Ga9 Pt2 Tm3 (Immm, orthorhombic) / r2SCAN (remark: 4f levels left out) / calculated band gap: 0.00 eV
Cl2 N1 Ta1 (C2/m, monoclinic) / r2SCAN+rVV10 / calculated band gap: 2.54 eV
Pb3HfO8 (P-421m) / HSE06 / calculated band gap: 1.43 eV
Cs3 K8 Sb1 Te4 (I4/m, tetragonal) / HSE06 / calculated band gap: 1.30 eV
ZnSi2O5 (P2/c) / HSE06 / calculated band gap: 6.20 eV
Be2 Mg1 Te4 Zn1 (I$\bar{4}$, tetragonal), start: r²SCAN / GW (G₀W₀@r2SCAN) / calculated band gap: 3.39 eV
lithium tellurate (Pbcn, orthorhombic) / G0W0 with spin-orbit coupling / calculated band gap: 5.30 eV
ZnSc3InGa4TiO15 (P21) / DD-RSH-CAM with spin-orbit coupling / calculated band gap: 5.65 eV
K1 O5 Pd1 Rb1 Te1 (C2/m, monoclinic) / r2SCAN / calculated band gap: 2.45 eV
Cd8 Cu16 Se8 Sn7 Tc1 Te24 (Cm, monoclinic) / r2SCAN+rVV10 / calculated band gap: 0.23 eV
Al1 Ga1 S2 Se2 Yb1 (P4, tetragonal) / DD-RSH-CAM with spin-orbit coupling / calculated band gap: 3.40 eV
LaYSiO4Te (Pbcm) / HSE06 / calculated band gap: 2.97 eV